Y2Ti2Ga2B (space group No. 12) by r2SCAN+rVV10 → formation energy from the elements -0.42 eV/atom
Sr2Au (space group Pnnm), (001) surface, 4.5 Å film by BLYP → calculated E_gap 0.00 eV
In3Se4 (space group No. 166), Ni substitutional on In (3-fold site), 1 out of 12 by r2SCAN+rVV10 → density of states N(E) averaged over approximately E_F ± 0.4 eV 0.139 states/eV per atom, spin polarisation in the vicinity of the Fermi level -14.46 %, largest local spin magnetic moment μ_spin 1.318 Bohr magnetons
HfTiMoCu (space group P4mm), (110) surface, 9.1 Å film by DFT (PBEsol) → γ_surf 2.17 J/m²